| Crystal | System | Theory | Remark | Result |
|---|---|---|---|---|
| Ge(001)-(2×1):H | neutral S atom on Ge's site, 1.28 nm² surface cell | rev-vdW-DF2//r²SCAN+rVV10 | r2SCAN+rVV10 missed its lab check | segregation energy from the ninth atomic layer to the second atomic layer (negative if favourable) -0.34 eV; segregation energy from the ninth atomic layer to the fourth atomic layer (between the dimer rows) (negative if favourable) -0.10 eV; segregation energy from the ninth atomic layer to the fourth atomic layer (under a dimer row) (negative if favourable) 0.07 eV; segregation energy from the ninth atomic layer to the sixth atomic layer (negative if favourable) 0.02 eV; segregation energy from the ninth atomic layer to the top atomic layer, with that site's H gone to the gas as ½ H2 (negative if favourable) -1.17 eV |
| Si(001)-(2×1):Br | neutral S atom on Si's site, 2.36 nm² surface cell | HSE06-D3(BJ)//r²SCAN+rVV10 | r2SCAN+rVV10 missed its lab check; its electronic state is in doubt; the dopant has lost some of that site's bonds | segregation energy from the ninth atomic layer to the second atomic layer (negative if favourable) -0.40 eV |
| clean Si(001)-2×1, strained by −1.5% in its plane | neutral Al atom on Si's site, 2.29 nm² cell | HSE06-D3(BJ)//r²SCAN+rVV10 | r2SCAN+rVV10 missed its lab check; includes a rearrangement of the surface; its electronic state is in doubt; may include the trapping of the dopant's carrier | segregation energy from the ninth atomic layer to the second atomic layer (negative if favourable) -0.86 eV; segregation energy from the ninth atomic layer to the third atomic layer (under a dimer row) (negative if favourable) -0.91 eV; segregation energy from the ninth atomic layer to the fourth atomic layer (under a dimer row) (negative if favourable) -0.35 eV |
| 2×1-reconstructed clean Si(001) surface at +3.0% biaxial in-plane strain | neutral N atom on Si's site, 2.51 nm² surface cell | r²SCAN+rVV10 | this method missed its lab check; a bare dimer is flat rather than buckled in some state; includes a rearrangement of the surface; on this stretched face a flat dimer may be lower; the dopant has lost some of that site's bonds | segregation energy from the ninth atomic layer to the second atomic layer (negative if favourable) -1.19 eV |
| clean Si(001)-2x1, As top layer | neutral Bi atom on Si's site, 2.36 nm² surface cell | rev-vdW-DF2//r²SCAN+rVV10 | r2SCAN+rVV10 missed its lab check | segregation energy from the ninth atomic layer to the second atomic layer (negative if favourable) -0.78 eV; segregation energy from the ninth atomic layer to the third atomic layer (between the dimer rows) (negative if favourable) -0.31 eV; segregation energy from the ninth atomic layer to the fourth atomic layer (between the dimer rows) (negative if favourable) -0.24 eV; segregation energy from the ninth atomic layer to the fourth atomic layer (under a dimer row) (negative if favourable) 0.25 eV; segregation energy from the ninth atomic layer to the sixth atomic layer (negative if favourable) -0.01 eV |